crystal, system, functional, BE relative to the VBM [eV], core-level binding energy shift [eV], initial-state contribution to the core-level shift [eV], core-hole screening contribution to the binding energy shift [eV]
forsterite (Mg₂SiO₄), "Mg 2p level, reference: magnesium, in space group 194", r2SCAN, 48.04, -1.46, -4.08, 2.62